Computed values

When a (101̄0)-cut slab of Hf₂AlB₆ (approximately 9 Å in thickness, {11-20}-oriented in the parent hexagonal frame, titanium in place of the outermost hafnium) is calculated with DFT (r2SCAN), the work function is 4.7 eV. We ran B3LYP on Cs₂KCr₃Te₆ [C2/m] and found that its computed band-gap energy is 1.2 eV. We ran sX-LDA on the (11-20) surface of Mg2Cd3S3Te2 [R3m] (6.4 Å film) and found that its VBM depth below vacuum is 6.1 eV. When Sc₂ZrNiCu₂AlGa₂ [Amm2] is calculated with hybrid DFT (HSE06) (remark: doubtful: the cell and its end members may not have kept one structure), the E_mix (ref. Sc₂ZrNiCu₂Al₃ and Sc₂ZrNiCu₂Ga₃, both Amm2) is 3.314 meV/atom. When a neutral O interstitial in In6PAs5 [R3] (24-atom cell) is calculated with hybrid DFT (HSE06), the computed max. energy gap near EF is 0.655 eV and the computed ε(lowest unoccupied) − ε(highest occupied) is 0.655 eV. When the URu₂Si₂ (100) surface [I4/mmm] (6.2 Å slab) is calculated with DFT (r2SCAN) (remark: not the ground state), the work function is 4.1 eV. We ran hybrid DFT (HSE06) on a neutral barium vacancy in Ba₂Ir₃AgSn₄ [P4̄m2] (30-atom supercell, elemental reference states) (remark: doubtful: it includes the strain energy of another functional's geometry) and found that its defect formation enthalpy ΔHf is 3.6 eV. When a neutral tellurium vacancy (site 5 of 6) in WMo₃S₂Te₆ [Cm] (cell size N_atoms = 24) is calculated with rev-vdW-DF2, the computed ε(lowest unoccupied) − ε(highest occupied) is 0.000 eV. We ran DFT (PBEsol) on a neutral germanium vacancy in SnCo₃Ge₂ [P6/mmm] (36-atom supercell, elemental reference states) and found that its defect formation enthalpy ΔHf is 3.1 eV. We ran DFT-LDA on a neutral sulfur vacancy (site 4 of 4) in Pb₃SnS₄ [Pm] (32-atom supercell, elemental reference states) (remark: doubtful: it includes the strain energy of another functional's geometry) and found that its defect formation enthalpy ΔHf is 2.5 eV. We ran HSE03 on Pb₄SnSTe₄ [Cm] and found that its computed band-gap energy is 0.7 eV. We ran rev-vdW-DF2 on the BaCaAs₂ (112̄0) surface [P6̄m2] (9.4 Å slab) (remark: doubtful: it includes the strain energy of another functional's geometry) and found that its surface energy is 0.9 J/m^2. When Co3Ni [R-3m] is calculated with vdW-DF-C09 (remark: doubtful: it includes the strain energy of another functional's geometry), the formation energy from the elements is 0.0 eV per atom. When V₃Mo₅N₈ [P6̄m2] is calculated with v2-sregTM, the density of states within about 0.4 eV of the Fermi energy is 0.422 states/eV per atom. We ran DFT (r2SCAN) on iron replacing silver in L1₂-ordered Pt₃Ag (1 in every 8 substituted) and found that its substitutional energy is -1.1 eV. When a neutral lanthanum vacancy in double perovskite LiLa₂SbO₆ (40-atom supercell, elemental reference states) is calculated with GAM (remark: doubtful: it includes the strain energy of another functional's geometry), the defect formation enthalpy ΔHf is 11.7 eV. We ran r²SCAN+D4 on the (11-20) surface of Ba4SSe3 [R-3m] (9.2 Å film) and found that its VBM depth below vacuum is 4.1 eV. We ran BEEF-vdW on Nb₄Rh₄As₃P [Pm] and found that its density of states within about 0.4 eV of the Fermi energy is 0.693 states/eV per atom and its E_mix (ref. NbRhP and NbRhAs, both Pnma) is 1.815 meV/atom. We ran DFT (PBEsol) on ScMg₂Cu₂ [P1̄] (remark: doubtful: the cells may differ in a second way, such as a distortion that only some of them made, so their differences needn't come from the stated change) and found that its density of states within about 0.4 eV of the Fermi energy is 0.523 states/eV per atom. We ran DFT (r2SCAN) on a (101̄0)-cut slab of Ba₂YS₃ (thickness t ≈ 14 Å (ordered-cell indices), Ca substitution at the outermost Ba sites) and found that its density of states within about 0.2 eV of the Fermi energy is 0.353 states/eV per atom. We ran DFT (PBEsol) on a neutral scandium vacancy in Sc₂Al₃N₅ [Imm2] (cell size N_atoms = 50) and found that its computed max. energy gap near EF is 2.030 eV and its computed ε(lowest unoccupied) − ε(highest occupied) is 0.439 eV. When hafnium replacing strontium (site 2 of 2) in Sr₃TaAl₂O₉ [P3̄m1] (1 in every 9 substituted) is calculated with DFT (r2SCAN), the lattice constant a is 5.425 Å, the cell length c is 6.738 Å and the volume change per atom is -0.841 %. We ran DFT-LDA on aluminum replacing indium (site 2 of 5) in In₅GaSe₆ [P3m1] (1 in every 20 substituted) (remark: doubtful: it includes the strain energy of another functional's geometry) and found that its substitutional energy is -0.5 eV. We ran r²SCAN+SOC on NaZrS₂ [R3̄m] and found that its density of states within about 0.2 eV of the Fermi energy is 0.407 states/eV per atom and its average Fermi velocity is 5.032 10⁵ m/s. We ran hybrid DFT (HSE06) on GdYPd₆In [P3m1] and found that its computed band-gap energy is 0.0 eV. We ran DFT (r2SCAN) on WSi₅C₆ [P2] and found that its lattice constant a is 4.423 Å, its b-axis lattice constant is 4.440 Å and its cell length c is 7.029 Å. When the (001) surface of Cs2VF4 [I4/mmm] (14.6 Å film) is calculated with r²SCAN+D3(BJ)-ATM (remark: not the ground state), the surface energy is 0.2 J/m^2. When Ga substituting for Pt in Pt3In2 [P63/mmc] (1 in 24) is calculated with DFT (r2SCAN), the density of states within about 0.4 eV of the Fermi energy is 0.250 states/eV per atom. When the MgYPt₂ (110) surface [Fm3̄m] (4.7 Å slab) is calculated with DFT-LDA, the density of states within about 0.2 eV of the Fermi energy is 0.431 states/eV per atom. We ran TM on the NbMnRuIr (110) surface [F4̄3m] (4.4 Å slab) and found that its work function is 4.5 eV. When the Y₂Pt₂In₃ (001) surface [C2/m] (6.8 Å slab) is calculated with HISS, the work function is 4.2 eV. When the BaZn (110) surface [Pm3̄m] (11.3 Å slab) is calculated with DFT (r2SCAN), the work function is 2.5 eV.